Simulation summary

GGA-PBEsol predicts that Se on Si's site in diamond cubic Si (Fd-3m) (neutral) (remark: rough, as its electronic state depends on the k-points) has a distance between Se and its 4 nearest Si neighbours of 2.54 Å. RPBE//r²SCAN+rVV10 gives the removal of one surface atom as CF2(g) on diamond(100)-(2×1), with one H on each dimer atom, after adsorbing 2.0 HF per nm² (1.01 nm² cell) (remark: not checked against measurements; a rebuilt layer, which a real surface needn't reach; an upper bound) a lowest removal energy found among the sites, with any ligands supplied by the surface of 4.78 eV. r²SCAN molecular dynamics gives the recoil ejection of Mg from the surface of (100) surface of MgO, initially bare, where 2.8 O per nm² are each replaced by 2 F (16.22 eV Mg recoil perpendicular to and away from the surface, outermost site, 4 Mg–F surface bonds, cell area 1.41 nm², 0 K, one run) a potential energy gain after 4.79 fs of 0.73 eV, a potential energy gain after 9.8 fs of 3.01 eV, a potential energy gain after 14.41 fs of 5.64 eV, a potential energy gain after 20.87 fs of 8.65 eV, a potential energy gain after 28.7 fs of 10.52 eV and a potential energy gain after 36.25 fs of 11.47 eV. PBEsol ΔSCF on r²SCAN geometries gives Be on Si's site next to Cl on C's site in 4H-SiC (P63mc) (4H polytype, charge +1, on the C site with 4 Si at 1.89 Å and the Si site with 4 C at 1.89 to 1.90 Å, atom: Be with 3 C at 1.80 to 1.81 Å and 1 Cl at 2.25 Å, part of the defect) (remark: such values missed their lab check, which had only other elements) a Be 1s XPS chemical shift vs. Be on the Si site (q = -2) of 1.78 eV.